{"compound": "initially clean Si(100)-p(2×2) buckled-dimer surface with Cl at a coverage of 10.2 × 10¹⁴ cm⁻²", "system": "one impact of a neutral 25 eV Xe atom, incident along the surface normal, on a trajectory passing 1.55 Å from the Cl atom 0.7 Å below the top and 1.81 Å from the Cl atom 1.9 Å below the top, substrate at 0 K, depth measured down from the topmost host atom, negative above it", "method": "r²SCAN molecular dynamics", "remark": "one trajectory, not a mean", "kinetic energy of the substrate at t = 74.1 fs [eV]": 6.88, "kinetic energy of the substrate at t = 159.6 fs [eV]": 6.39, "kinetic energy of the substrate at t = 321.6 fs [eV]": 6.94, "kinetic energy of the substrate at t = 474.6 fs [eV]": 6.51, "kinetic energy of the substrate at t = 582.6 fs [eV]": 5.17, "kinetic energy of the substrate at t = 624.6 fs [eV]": 4.95}